Mg3CdTe4 [P-43m, #215], gadolinium-on-magnesium substitution, an ordered alloy, in the growth that favours it most, with chemical potentials relative to the elements of -2.64 eV for Gd and -1.02 eV for Mg
functional: r2SCAN+rVV10 with HSE06 band edges
remark: the guest's 4f shell is frozen; not checked against measurements
defect formation energy of the +1 charge state for EF at the valence band edge: -0.39 eV
defect formation energy of the -1 charge state for EF at the valence band edge: 4.61 eV
defect formation energy of the -2 charge state for EF at the valence band edge: 7.92 eV
defect formation energy of the -3 charge state for EF at the valence band edge: 10.77 eV
defect formation energy at mid-gap: 0.98 eV

the reaction HCOOH* → CHOH* + O* on Ru(10-15) precovered with 8.9 O per nm², 1.35 nm² cell
functional: r2SCAN+rVV10//rev-vdW-DF2
remark: not checked against measurements; the layer rearranges into a higher form than its reference, and a lower one may exist; the search may have missed a lower arrangement of the layer
reaction energy for separately adsorbed reactants and products: 0.82 eV

Hf(NH3)CpCl3 adsorbed on Hf/N-terminated HfN(100)
functional: rev-vdW-DF2
remark: this method missed its lab check; an adsorbate's ring lies on the surface, and has nearly left its metal
formation energy (reference states: Hf(s), CH4(g), HCl(g), NH3(g), H2(g)): -4.05 eV

Au(100) + 11.9 F/nm² (adsorbed on the bare surface), 1.34 nm² cell
functional: r2SCAN+rVV10
remark: a rebuilt layer, which a real surface needn't reach
q_Au from Bader analysis before modification, averaged over surface Au that will bond to 1 added F: -0.04 e
mean net atomic charge (Bader) after modification, surface Au with 1 added F neighbours: 0.27 e
average initial length of the Au–Au back bonds left unbroken by the modification, for surface Au atoms that bond to 1 added F: 2.891 Å
⟨d(Au–Au)⟩ of the intact back bonds after modification for surface Au bonded to 1 of the added F atoms: 2.882 Å

C diffusion away from the bulk at the Al-terminated Al3Ti(110) surface, 1.4 C atoms/nm², from its most stable site up to 2.15 Å deep to that on the surface
functional: RPBE + harmonic transition-state theory on rescaled rev-vdW-DF2 geometries and vibrations
remark: not checked against measurements
log₁₀(k/s⁻¹) at 200 °C: -2.6
log₁₀(k/s⁻¹) at 300 °C: 0.1
log₁₀(k/s⁻¹) at 400 °C: 2.1

non-crystalline In-Zn oxide of metal composition In:Zn = 2:1, In atom (bonded to 5 O; 3.81 Å from the defect) at an O vacancy (charge 0; the missing O was bonded to 3 In and 1 Zn; nearest metals In at 1.7 Å, In at 2.2 Å, Zn at 2.3 Å, In at 2.7 Å and Zn at 3.4 Å)
functional: HSE06 on r2SCAN geometries
remark: such values missed their lab check, which had only other elements; a learned potential made the glass; it may ionize in a larger cell
C_Q(¹¹⁵In): -145 MHz

pristine CoSi2(111) slab with Si-Co-Si trilayer termination after Cl adsorption at 12.8 per nm², removal of one surface atom as CoCl3(g), 1.10 nm² cell
functional: rev-vdW-DF2//r2SCAN+rVV10
remark: not checked against measurements; a rebuilt layer, which a real surface needn't reach; an upper bound
minimum removal energy over the sites sampled, any ligands coming from the surface: 5.33 eV

B-doped InGaZnO4 (R3m, 6.25% of In sites, 7.7×10²⁰ cm⁻³), crystal with Ga and Zn in separate layers, periodic array of neutral dopants, at the undoped r2SCAN lattice, site symmetry 3m, no spin-orbit coupling
functional: r²SCAN
remark: not checked against measurements; another form is close in energy, and other methods may prefer it
number of free carriers per dopant atom in the host bands: 0.00

non-crystalline Si4O5N2, reaction Si-N + HCl → Si-Cl + H-N of one molecule with one Si-N bond, at one 1.62 Å bond picked for a low transition state, with the attacked Si bonded to 4 N, and the leaving N to 2 Si at an angle of 142° to the bond
functional: rev-vdW-DF2 on r2SCAN+rVV10 geometries
remark: the same calculation in r2SCAN+rVV10 missed its lab check on reaction energies; a learned potential made the glass; the attacked bond doesn't fully break
E(product) − E(empty glass) − E(free molecule): -0.88 eV

zinc-blende GaAs [F-43m], interstitial Au, charge +1, no free-carrier scattering, 1e20 defects/cm³
functional: r2SCAN + T-matrix and Boltzmann transport
remark: this method missed its lab check on dopants that give free carriers; the defect's scattering is probably a little low
average defect scattering rate of 0.5 THz phonons from the force-constant difference alone: 0.081 ns⁻¹
average defect scattering rate of 1 THz phonons from the force-constant difference alone: 2.0 ns⁻¹
average defect scattering rate of 1.5 THz phonons from the force-constant difference alone: 55 ns⁻¹
average defect scattering rate of 2 THz phonons from the force-constant difference alone: 77 ns⁻¹
average defect scattering rate of 3 THz phonons from the force-constant difference alone: 84 ns⁻¹
average defect scattering rate of 4 THz phonons from the force-constant difference alone: 89 ns⁻¹

monoclinic hafnia, defect pair of a lithium interstitial and a silicon-on-hafnium substitution, charge +1
functional: r²SCAN
remark: such values missed their lab check, which had only other elements
initial-state Hf 4f core-level binding energy shift relative to the pristine crystal for an atom 3.2 Å from the defect center: 0.13 eV
initial-state Hf 4f core-level binding energy shift relative to the pristine crystal for an atom 3.3 Å from the defect center: 0.50 eV
initial-state Hf 4f core-level binding energy shift relative to the pristine crystal for an atom 3.4 Å from the defect center: 0.17 eV
initial-state Hf 4f core-level binding energy shift relative to the pristine crystal for an atom 3.5 Å from the defect center: 0.54 eV
initial-state Hf 4f core-level binding energy shift relative to the pristine crystal for an atom 3.6 Å from the defect center: 0.13 eV
initial-state Hf 4f core-level binding energy shift relative to the pristine crystal for an atom 3.8 Å from the defect center: 0.23 eV

non-crystalline Al3O3N, reaction Al-O + NH3 → Al-NH2 + H-O of one molecule with one Al-O bond, lowest found in a search over such bonds
functional: rev-vdW-DF2 on r2SCAN+rVV10 geometries
remark: the same calculation in r2SCAN+rVV10 missed its lab check on reaction energies; a learned potential made the glass; the search is unsure in glasses with a metal; the attacked bond doesn't fully break
E(product) − E(empty glass) − E(free molecule): 0.40 eV

non-crystalline In-Ga oxide of metal composition In:Ga = 1:1, Ga atom (bonded to 4 O; 2.67 Å from the defect) at interstitial H (charge +1; as a hydroxyl; nearest metals Ga at 2.4 Å, Ga at 2.7 Å, In at 2.8 Å, In at 2.8 Å and In at 2.8 Å)
functional: r²SCAN
remark: not checked against measurements; a learned potential made the glass; without the cell's charged background, about 0.2 eV higher per unit of positive charge; with the core hole its sign may differ
Ga 1s BE shift (initial state only) vs. mean Ga BE of the defect-free film: -0.17 eV
ΔEB(Ga 1s, initial state) with respect to the same site in the defect-free cell: 0.23 eV

non-crystalline Ga-Zn oxide of metal composition Ga:Zn = 1:1, Ga atom (bonded to 4 O; 3.37 Å from the defect) at interstitial H (charge -1; as H on metal; nearest metals Zn at 1.7 Å, Zn at 1.7 Å, Zn at 3.2 Å, Ga at 3.3 Å and Ga at 3.3 Å)
functional: r²SCAN
remark: such values missed their lab check; a learned potential made the glass; usually not the lowest form at this charge
⁷¹Ga quadrupolar coupling constant C_Q: 16.9 MHz
ηQ: 0.43

amorphous Ga2O3, reaction Ga-O + NH3 → Ga-NH2 + H-O of one molecule with one Ga-O bond, at one 1.79 Å bond picked for a low transition state and for a low product, with the attacked Ga bonded to 4 O, and the leaving O to 2 Ga at an angle of 103° to the bond
functional: transition-state theory on r2SCAN+rVV10
remark: not checked against measurements; a learned potential made the glass; other bonds change too; may be several orders of magnitude too high; the search is unsure in glasses with a metal; rough, as the saddle's unstable mode wasn't resolved; the attacked bond doesn't fully break; includes a lasting rearrangement of the glass; no tunnelling or back reaction
common logarithm of the rate per bond in s⁻¹ at sorption equilibrium with 1 bar of gas at 25 °C: -0.4

aluminum nitride, defect pair of a hydrogen interstitial and a titanium-on-aluminum substitution, net spin 0 μB at charge 0 and 1 μB at charge -1
functional: DD-r2SCAN
remark: such values missed their lab check
PL FWHM (0 K, electron capture, initial charge 0): 0.63 eV
emission bandwidth at 0 K for hole capture by a center of charge -1: 0.62 eV

baddeleyite (zirconium dioxide), germanium-on-zirconium substitution, neutral, 1e20 defects/cm³
functional: PBEsol (partly with r2SCAN force constants) + T-matrix and Boltzmann transport
remark: the same calculation in r2SCAN missed its lab check; the host's anharmonic force constants fit less well than usual
average phonon-defect scattering rate at 1.5 THz due to the mass difference only: 0.022 ns⁻¹
average phonon-defect scattering rate at 2 THz due to the mass difference only: 0.072 ns⁻¹
average phonon-defect scattering rate at 3 THz due to the mass difference only: 0.52 ns⁻¹
average phonon-defect scattering rate at 4 THz due to the mass difference only: 1.8 ns⁻¹
average phonon-defect scattering rate at 6 THz due to the mass difference only: 5.3 ns⁻¹
average phonon-defect scattering rate at 8 THz due to the mass difference only: 6.2 ns⁻¹

InGaZnO4:B (R3m, 25% substitution on the Zn site, [B] = 3.1×10²¹ cm⁻³), crystal with Ga and Zn in separate layers, periodic array of neutral dopants, at the undoped r2SCAN lattice, site symmetry m, no spin-orbit coupling
functional: HSE06 on r2SCAN geometries
remark: not checked against measurements; the host is distorted throughout the cell; another form is close in energy, and other methods may prefer it
band velocity at the Fermi surface normalized to the undoped band's (corrected for the dopant array's band folding): 1
unfolded spectral weight at the Fermi wave vector kF: 86 %
B band character at EF: 0.6 %
fraction of the band on the replaced host atom prior to doping, at the Fermi surface: 2.0 %

beta-silicon nitride [P6_3/m, #176], defect pair of a hafnium-on-silicon substitution and a germanium-on-silicon substitution, charge -1, spin 1/2, about C1 symmetry, nucleus: Si with 4 N at 1.68 to 1.78 Å, 2.89 Å from the atom with the most spin, the lower in isotropic coupling's size of 2 such
functional: HSE06
remark: this charge is never the stable one
spin density integrated over the atom's Voronoi cell: 0.108 electrons
spin-up minus spin-down p occupation in the atom's PAW sphere: 0.015 electrons
d-orbital spin population in the atom's PAW sphere: 0.020 electrons

O abstraction from HCOOH* forming CHOH* and O* on Rh(111) functionalized with 1.9 acac per nm², 1.57 nm² cell, acac: acetylacetonate
functional: harmonic transition-state theory on rev-vdW-DF2
remark: this method missed its lab check on clean surfaces' barriers; the barrier may be too high, as the path starts above the reactants' lowest state
log10 of the forward rate constant in s⁻¹ at 200 °C: 0.9
log10 of the forward rate constant in s⁻¹ at 300 °C: 2.9
log10 of the forward rate constant in s⁻¹ at 400 °C: 4.3
log10 kb (s⁻¹ per site, unit coverages) at 300 °C: 5.3
log10(reaction probability per collision from the gas) at 300 °C, site blocking by the layer ignored: -7.2

reaction IrCl* → Ir* + Cl* on Al/Ir-terminated IrAl(110) precovered with 6.8 Al(CH3) per nm², 1.02 nm² cell
functional: optB88-vdW//rev-vdW-DF2
remark: the same calculation in rev-vdW-DF2 missed its lab check on clean surfaces' barriers; the layer rearranges into a higher form than its reference, and a lower one may exist; an adsorbed state may be short-lived; only an estimate, as no saddle converged
reverse barrier referenced to the products adsorbed separately: 0.10 eV

fluorine-terminated rutile SnO2(110), terminal F 4.7 nm⁻², bridging F 4.7 nm⁻², etch step *SnF2 + *O + HF(g) + HF(g) → *SnF2-F + *O-H + HF(g) (HF splitting its H-F bond over SnF2 and O, with a second HF as the proton's relay), at a site with one Sn that starts bonded to O at 2.02, O at 2.02, O at 2.03, O at 2.03, F at 2.08 and F at 2.08 Å, 1.29 nm² cell
functional: transition-state theory on HSE06-D3(BJ)//r2SCAN+rVV10
remark: not checked against measurements; sensitive to the slab's thickness; the products lie above the transition state
decadic logarithm of the barrier-crossing rate constant in s⁻¹ from the adsorbed state at 25 °C: -9.0
decadic logarithm of the barrier-crossing rate constant in s⁻¹ from the adsorbed state at 250 °C: -0.3
decadic logarithm of the barrier-crossing rate constant in s⁻¹ from the adsorbed state at 600 °C: 4.3

HZO [Pc, #7], defect pair of a tantalum-on-hafnium substitution and a scandium-on-hafnium substitution, polar orthorhombic phase, Hf and Zr in alternate (001) planes, charge +1, spin 1/2, about C1 symmetry, nucleus: O with 1 Sc at 2.16 Å, 1 Hf at 2.25 Å and 1 Zr at 2.27 Å, with the most spin
functional: HSE06
spin-up minus spin-down p occupation in the atom's PAW sphere: 0.654 electrons

gaseous SiMe(NH2)2, name: diamido(methyl)silicon
functional: binary-encounter-Bethe (BEB) theory on Hartree-Fock orbitals with an ωB97M-V threshold
remark: this method missed its lab check
σ_max (total electron-impact ionization): 11.5 Å²

rhombohedral LaAlO3 [R-3c], Mg on Al's site next to N on O's site, charge +2, C1 symmetry, local vibrational mode: the highest of 2 found about its light atoms
functional: HSE06 at r2SCAN's lattice
remark: its lab check passed, but had no case like this
wave number within the harmonic approximation: 962 1/cm

hydroxylated (0001) surface of α-Al2O3 at a bridging OH coverage of 15.3 nm⁻², band of the symmetric Si-C stretch of CH3 bonded to Si (one mode per cell) at the reacting site before the step O-SiMe3* + ZnEt2 → O-ZnEt* + SiMe3Et (earlier: SiMe3(NMe2) binds at O-H and loses NMe2 as HNMe2), 1.4 nm² cell
functional: PBEsol
remark: not checked against measurements; rough, from few k-points
infrared intensity per cell, sum of the two in-plane polarizations: 50 km/mol

gaseous NbF5(OMe2), name: (dimethyl ether)pentafluoroniobium
functional: ωB97M-V//ωB97X-D3(BJ)
negative of the cation's reorganisation energy from the neutral geometry (cation fragments into a loose complex): -1.19 eV
ΔE_relax (anion, neutral geometry → anion geometry): -0.80 eV

α-cristobalite SiO2(101) with 4.9 single silanols per nm², reaction OH* + EtOH → OEt* + H2O (surface group's replacement), 1.63 nm² cell
functional: transition-state theory on HSE06-D3(BJ)//r2SCAN+rVV10 with a ωB97M-V cluster correction
remark: not checked against measurements
decadic logarithm of the unimolecular rate constant (s⁻¹) for reaction of the adsorbed complex at 300 °C: -0.5
decadic logarithm of the unimolecular rate constant (s⁻¹) for reaction of the adsorbed complex at 400 °C: 1.4

gallium phosphide, interstitial molybdenum diffusion, path: the lowest for long-range travel, charge 0
functional: r²SCAN
remark: a change of spin could lower the barrier; not checked against measurements
activation energy for migration: 1.70 eV
pressure derivative of the migration barrier, dE_m/dP: 17.1 Å³
minimum ∂Em/∂ε_biax over orientations, (001) plane, tensile strain positive: -127 meV/%
highest slope of migration energy vs. tensile biaxial strain in the (001) plane among hop orientations: -68 meV/%
min. dE_m/dε over orientations (uniaxial stress ∥ [110], tensile ε > 0): -86 meV/%
(∂Em/∂ε)_max over orientations, uniaxial stress along [110], tension positive: 1 meV/%

amorphous In-Ga-Zn oxide (In:Ga:Zn = 3:1:2), O atom (neighbours Zn at 1.90 Å (which has 4 O), In at 2.05 Å (5 O), In at 2.08 Å (6 O)), defect-free, quenched sample 7, 1 eV broadening, energy scale calibrated to ZnO's measured peak
functional: r2SCAN with a full core hole
remark: not checked against measurements; a learned potential made the glass
O K-edge absorption cross section at the 1st of 3 peaks: 0.80 Mb
oxygen K-edge photoabsorption cross section at peak 2 of 3: 0.77 Mb
O K-edge XANES peak cross-section (peak 3 of 3): 0.41 Mb

amorphous indium gallium zinc oxide (In:Ga:Zn = 5:1:3 in atomic ratio) with interstitial hydrogen, mean over samples
functional: DD-PBE0 + transition-state theory with r2SCAN prefactors
remark: a learned potential made the glass; the activation energy is too high, to judge by measurements
log10 of the defect diffusion coefficient in cm²/s for charge state +1 at 100 °C: -19.1
log10 of the defect diffusion coefficient in cm²/s for charge state +1 at 200 °C: -15.4
log10 of the defect diffusion coefficient in cm²/s for charge state +1 at 300 °C: -12.9

amorphous InGaZnO4 with 6.9 OH per nm², band of the O-H stretch of OH bonded to Ga and Zn (one mode per cell) at the reacting site after the step O-H* + O-AlCl2* → (O)2AlCl* + HCl (earlier: AlCl3 monomer binds at O-H and loses Cl as HCl), 1.2 nm² cell
functional: PBEsol
remark: such values missed their lab check in r2SCAN+rVV10; one small patch, and a learned potential made the glass; other bonds also changed, which the equation doesn't show; the product may have lower forms
wave number (harmonic): 3694 1/cm